Simulation summary

Compound	Space group	Case	Theory	Remark	Result	experiment
γ-TiCu	P4/nmm	at 15 GPa	WC	-	calculated band gap 0.00 eV	-
MoSi2-type Au₂Al	I4/mmm	-	DFT-r2SCAN	-	lowest optical phonon at the zone centre (negative if imaginary) 86.28 cm⁻¹	-
O1 Sn1	-	sheet	DFT-PBEsol	-	calculated band gap 3.00 eV	-
PtS	P42/mmc	+2% biaxial strain in the (001) plane, other dimensions held	DFT-PBEsol	-	mean distance to the nearest neighbour 2.332 Å; shortest distance from Pt to its first shell of neighbours 2.332 Å; longest distance from Pt to its first shell of neighbours 2.332 Å	-
C1 N2 Nb2 Ta1	P3m1	-	MACE-MPA-0 (machine-learned potential)	-	bulk modulus 339 GPa	-
In3Cu5O4	Cm	-2% biaxial strain in the (010) plane	DFT-PBEsol	-	longest distance from O to its first shell of neighbours 1.869 Å; strain normal to the (010) plane 2.946 %	-
In4S3Te3	Cm	-3% biaxial strain in the (100) plane	PBE+D3(BJ)	-	volume 26.0 Å³/atom	-
Cu2 Sn2 Th1	P4/nmm	+2% biaxial strain in the (001) plane, other dimensions held	PET-OMat-S (machine-learned potential)	-	energy relative to the unstrained cell 9.473 meV/atom; mean in-plane stress, positive in tension 3.469 GPa	-
NaAuCl2	P4/mmm	-	DFT-PBE	-	calculated band gap 0.00 eV	-
Cr1 N2 Ti1	P3m1	-	DFT-PBEsol	-	volume 8.9 Å³/atom	-
InGaN2	P3m1	-	PW91	-	mean electron mass 0.06 m_e	-
Au	-	-	DFT-r2SCAN	-	bulk modulus 156 GPa	bulk modulus = 171 GPa (fcc, 298 K, from elastic constants)
Ge5 Si5 Sn2	P3m1	+3% uniaxial strain along [11-20]	DFT-PBE	-	volume 24.7 Å³/atom	-
La4Pd3O10	I4/mmm	-	DFT-PBEsol	doubtful	density of states within about 0.4 eV of the Fermi level 0.156 states/eV per atom	-
RuRhCo2	P3m1	-	PET-OMat-S (machine-learned potential)	without LO-TO splitting	top optical phonon 272 cm-1	-
Ag3CuCl2Br2	R-3m	-	GFN1-xTB (tight binding)	without LO-TO splitting	top optical phonon 235 cm-1	-